Computed values

| compound | space group | system | functional | result |
|---|---|---|---|---|
| SnPbGe4Si10 | Amm2 | - | TASK | harmonic average of the effective mass of holes over crystal directions 0.158 m_e; median energy of optical transitions 4.280 eV |
| MgAg$_{5}$Ga$_{6}$ | C2/m | (010) face, 8.8 Å thick | GGA-PBEsol | E$_{vac}$ − E$_{F}$ 4.3 eV |
| TaFePt$_{2}$ | I4/mmm | (100) face, 7.7 Å thick | MACE-MPA-0 (machine-learned potential) | surface energy per unit area 2.3 J m-2 |
| MgS | P4$_{2}$/mnm | As substitutional on S, 1 of 16 replaced | GGA-PBEsol | computed largest energy gap near the Fermi level 1.961 eV; computed energy gap between occupied and unoccupied states 0.497 eV |
| Sc$_{3}$InAl$_{4}$N$_{8}$ | Cm | - | r²SCAN | a-axis lattice constant 19.93 Å; unit-cell parameter b 3.043 Å; length of lattice vector c 5.329 Å |
| AlBN$_{2}$ | P-4m2 | (100) face, 12.6 Å thick | LDA | E$_{vac}$ − E$_{CBM}$ 3.7 eV |
| Ti4NbCN4 | R-3m | neutral Ti vacancy (next to 3 C and 3 N), 40-atom cell | GGA-PBEsol | density of electronic states g(E) within roughly 0.4 eV on either side of the Fermi level 0.334 states/eV per atom |
| U$_{2}$Co$_{2}$Sn | P4/mbm | (100) face, 3.6 Å thick | PBEsol+SOC | computed electronic band gap 0.0 eV |